| Formula | Symmetry | System | Theory | Theoretical energy band gap [eV] |
|---|---|---|---|---|
| Ba<sub>3</sub>Ti<sub>2</sub>ZrO<sub>9</sub> | No. 65 | (001)-plane biaxial strain: -2.4% | revTPSS | 2.16 |